* cubic Laves phase TiCo2, (110) in-plane biaxial strain of +3%: hybrid DFT (HSE06) density of states within about 0.2 eV of the Fermi energy 0.829 states/eV per atom, strain energy E_s 16.36 meV/atom, avg. in-plane stress (+ = tension) 8.817 GPa
* LaSn2Ge2 (lanthanum tin germanide) (P-3m1, No. 164), using the LaGa2Ge2 cell parameters: optB88-vdW density of states within about 0.2 eV of the Fermi energy 0.596 states/eV per atom
* Cr2AlB (chromium aluminum boride) (P63/mmc, No. 194), uniaxially strained by -0.8% along [11-20]: HLE17 density of states within about 0.2 eV of the Fermi energy 0.886 states/eV per atom
* intermetallic Mo6RhAl (Pm-3, No. 200): hybrid DFT (HSE06) (remark: doubtful: the average over energy may be far from the value at the Fermi level itself, and can even change the other way) density of states within about 0.2 eV of the Fermi energy 0.581 states/eV per atom
* BaCu2B2 (barium copper boride) (I4/mmm, No. 139): vdW-DF-cx density of states within about 0.2 eV of the Fermi energy 0.342 states/eV per atom
* intermetallic YPt2Zn (I4/mmm, No. 139): M06-SX density of states within about 0.2 eV of the Fermi energy 0.240 states/eV per atom, Fermi-surface average of v_F 9.619 10⁵ m/s
* TaW2N3 (tantalum tungsten nitride) (R32, No. 155): rSCAN density of states within about 0.2 eV of the Fermi energy 0.442 states/eV per atom
* La2GaTe (lanthanum gallium telluride) (P4/mmm, No. 123): DFT (r2SCAN) density of states within about 0.2 eV of the Fermi energy 0.829 states/eV per atom, Fermi-surface average of v_F 3.416 10⁵ m/s, Drude ħω_p (rms average over x, y and z) 3.111 eV, unscreened plasma energy in the basal plane 2.861 eV, c-axis Drude plasma frequency 3.559 eV, mean ρ_0 × λ over crystal directions 21.37 10⁻¹⁶ Ω m²
* Ca2Ge3 (calcium germanide) (C2/m, No. 12): DFT (r2SCAN) density of states within about 0.2 eV of the Fermi energy 0.488 states/eV per atom
* Y3Rh2Ag (P4/mmm): WC (remark: doubtful) density of states within about 0.2 eV of the Fermi energy 0.723 states/eV per atom
* SrIrCoB2 (strontium iridium cobalt boride) (I-4m2, No. 119): DFT-PBEsol density of states within about 0.2 eV of the Fermi energy 0.232 states/eV per atom, Voigt–Reuss–Hill shear modulus 70.48 GPa, Hill-averaged Young's modulus 172.7 GPa, C11 268.6 GPa, C12 91.38 GPa, C13 37.64 GPa
* CoMn3Ni4 (P4/mmm), +2.4% uniaxial strain along [110], other dimensions held: DFT-PBEsol (remark: not the ground state) density of states within about 0.2 eV of the Fermi energy 1.332 states/eV per atom, spin polarization near the Fermi level 14.79 %, maximum local spin moment 1.803 μ_B, strain energy E_s 5.722 meV/atom, uniaxial stress (tension positive) 6.832 GPa